[GGA-PBE] B4 zinc monoxide, ε_biax = +0.8% in the (0001) plane: hole effective mass mh* harmonically averaged over directions = 0.442 mₑ; vs lab value: unstrained ZnO (wurtzite, P63mc): hole mass = 0.59 m_e
[GFN1-xTB (tight binding)] zinc blende boron monophosphide (#216), ε_biax = -2.4% in the (001) plane: hole effective mass mh* harmonically averaged over directions = 0.237 mₑ, energy difference ΔE with respect to the unstrained lattice = 15.36 meV/atom, average of the two in-plane principal stresses (tension taken as positive) = -8.876 GPa